DFT results

| Formula | Space group | System | Method | Remark | Result |
|---|---|---|---|---|---|
| freestanding rutile-type GeO2 (P42/mnm) nanosheet with (110) faces and a thickness of 4 cation layers | - | after in-plane lattice relaxation, areas referred to the as-cut slab, bare surfaces | r2SCAN+rVV10 | not checked against measurements | lower principal in-plane strain from the bulk's lattice (positive if tensile) -1.59 %; higher principal in-plane strain from the bulk's lattice (positive if tensile) 1.02 %; energy gained by relaxing the in-plane lattice 12.4 meV per cation |
| dissociative electron attachment to gas-phase GeH yielding H⁻ and Ge | - | - | ωB97M-V//ωB97X-D3(BJ) | not checked against measurements; an atom's spin-orbit lowering may be too small | thermodynamic threshold (T = 0 K) 2.04 eV |
| amorphous indium gallium zinc oxide with an atomic ratio of In:Ga:Zn = 3:1:2 | - | O atom (neighbours Ga at 1.85 Å (which has 5 O), Zn at 1.97 Å (4 O), Zn at 2.02 Å (4 O), In at 2.25 Å (4 O); 2.87 Å from the defect) at an O vacancy (charge 0; the missing O was bonded to 2 In and 1 Ga; nearest metals In at 1.5 Å, In at 1.6 Å, Ga at 2.9 Å, Ga at 3.1 Å and In at 3.4 Å) | LAK on r2SCAN geometries | such values missed their lab check; a learned potential made the glass; it may ionize in a larger cell; includes a lasting rearrangement of the glass | ¹⁷O quadrupolar coupling constant C_Q 3.02 MHz; quadrupolar asymmetry parameter η_Q 0.70 |
| amorphous oxide of In and Zn in the atomic ratio 1:1 | - | In atom (bonded to 6 O at 2.09 to 2.35 Å), defect-free quenched configuration #1 | DFT (r2SCAN) | such values missed their lab check, which had only other elements; a learned potential made the glass | C_Q (e²qQ/h) of ¹¹⁵In -139 MHz; quadrupolar asymmetry parameter η_Q 0.47 |
| W at the Cu(111)/bcc Ta(110) coincidence interface | - | solute coverage 1 atom per 0.78 nm², 14:10 coincidence cell, 10.2° rotation, Ta strained 3.1% and -2.7% | RPBE | not checked against measurements; an idealized interface, with no sites tried inside the Ta | segregation energy at the most stable site, relative to a substitutional site in bulk Cu (negative = favorable segregation) -1.15 eV |
| a-Si3N4 surface bearing 4.3 NH2 groups and 4.3 NH groups per nm² | - | HfCl4 adsorbed on a full inhibitor layer of acetylacetone (enol) (bound by Hacac + NH2* → C5H7O2* + NH3; 3.4 per nm²), less one molecule per cell,, lateral cell area: 1.16 nm² | transition-state theory on ωB97M-V//r2SCAN+rVV10 | not checked against measurements; one patch of a glass that a learned potential made; the slab has a lower form; with estimated vibrations | Arrhenius activation energy of molecular desorption at 250 °C 1.56 eV; log10 of the rate coefficient for molecular desorption in s⁻¹ at 150 °C 0.2; log10 of the rate coefficient for molecular desorption in s⁻¹ at 250 °C 3.7; log10 of the rate coefficient for molecular desorption in s⁻¹ at 350 °C 6.1 |
| non-crystalline SiO2 with 4.1 surface OH groups per square nanometer | - | reaction [C2H3O2]* + Ru(C6H6)(chd) → [C2H3O2]Ru(C6H6)* + chd (Ru(C6H6)(chd) = (benzene)(1,3-cyclohexadiene)ruthenium) at a full inhibitor layer of acetic acid (bound by AcOH + OH* → C2H3O2* + H2O; 3.4 per nm²), less one molecule per cell,, surface cell area 1.45 nm², p = 10 Pa | transition-state theory on rev-vdW-DF2//r2SCAN+rVV10 | not checked against measurements; from a constrained structure, not a true saddle; one patch of a glass that a learned potential made; other bonds change too; the constraint may raise the top; the slab has a lower form; the true top may be higher; with estimated vibrations | common logarithm of the net per-site reaction rate in s⁻¹ at 150 °C, competition from other reactions ignored -30.4; common logarithm of the net per-site reaction rate in s⁻¹ at 250 °C, competition from other reactions ignored -24.9; common logarithm of the net per-site reaction rate in s⁻¹ at 350 °C, competition from other reactions ignored -21.1 |
| zinc-blende GeSi | F-43m | C interstitial | r2SCAN with HSE06 band edges | a lower state may be missing | zero-phonon line (ZPL) for electron capture at q = +1 0.74 eV; lattice relaxation energy for electron capture by the +1 charge state 0.13 eV; average phonon energy ⟨ħω⟩ for electron trapping at a defect of charge +1 47 meV; lower bound to the Huang-Rhys S factor for electron capture at a centre in charge state +1 2.8; classical electron capture barrier ΔE_b (initial charge +1) 0.69 eV; photoluminescence linewidth at room temperature for recombination of a conduction-band electron with the defect in charge state +1 0.22 eV |
| a-Al2O3 on a-SiO2 | - | Al atom (bonded to 1 H at 1.68 Å and 4 O at 1.79 to 1.96 Å; bonded to the added H; 1.6 Å into the amorphous Al2O3 from the interface) at interstitial H (charge -1; 2.2 Å into the amorphous Al2O3 from the interface) in a stack | hybrid DFT (HSE06) | one small model of the interface; includes a wider rearrangement of the stack | IAO partial charge on Al in the ground state 1.22 e |
| aqueous ligand exchange [Co(H2O)6]³⁺ + C2O4²⁻ → [Co(C2O4)(H2O)4]⁺ + 2 H2O | - | ligand, in any protonation state: oxalate | DLPNO-CCSD(T)/CBS//B3LYP-D4 plus ωB97M-V/SMD solvation with no outer waters | the same calculation in ωB97M-V/SMD missed its lab check; the method's mean absolute error on like measurements is 9.5 log units; a large T1 diagnostic | lg K for complex formation at 25 °C 36.3 |
| Si2Ta | P6_222 | randomly distributed substitutional Ta on Si sites, 12.2 defects per 100 lattice sites, i.e. 18% of the Si sublattice | DFT-PBEsol | - | crystallographic density D_x 10.7 g/cm3; volume change relative to the perfect crystal with the same number of lattice sites (uncertainty at least 0.5 percentage points) 5.5 % |
| bare TiN(100) against amorphous SiO2 terminated by 4.1 OH per nm² | - | initial uptake of (cyclopentadienyl)tris(dimethylamido)hafnium with no inhibitor, precursor pressure at the surface 10 Pa | transition-state theory on optB88-vdW//r2SCAN+rVV10 (no better than guessing on published processes) | r2SCAN+rVV10 missed its lab check on sticking probabilities; first steps on ideal surfaces, not a film's selectivity; one patch of a glass that a learned potential made; the limits are for a further step that takes 1 s or no time; the slab has a lower form; this approach missed its lab check on selectivity; uptake on TiN(100) may be too high | lower bound on log₁₀(r_TiN(100)/r_SiO2) at 250 °C -4.2; lower bound on log₁₀(r_TiN(100)/r_SiO2) at 350 °C -7.3; upper limit of log10 of the uptake rate on TiN(100) over that on SiO2 at 250 °C -1.4; upper limit of log10 of the uptake rate on TiN(100) over that on SiO2 at 350 °C -2.8 |